First-principles data

- Li₂CdW₂O₈ (space group #2): r²SCAN m*_DOS (electrons) 5.0 m₀, 300 K effective density of conduction-band states NC 2.8e+20 per cm³, energy difference between the first and second conduction bands 0.25 eV, hole effective mass 1.0 m₀, density-of-states mass md* for holes 1.6 m₀, effective density of states in the valence band at 300 K 5.1e+19 per cm³
- C₁₀H₁₄Cu₂N₄O₈ (space group #2): r²SCAN+rVV10 m*_DOS (electrons) 10 m₀, 300 K effective density of conduction-band states NC 8.5e+20 per cm³, energy separation to the next conduction band of the same spin 0.05 eV, energy separation to the opposite-spin conduction band minimum 0.09 eV, hole effective mass 17 m₀, density-of-states mass md* for holes 8.5 m₀